Calculated properties

DFT-PBEsol run on indium chloride In5Cl9 [R-3c, no. 167], under 3 GPa finished: effective mass of electrons = 0.54 mₑ
WC run on yttrium scandium gallium nitride YSc2Ga2N5 [R-3m, no. 166] finished: effective mass of electrons = 0.40 mₑ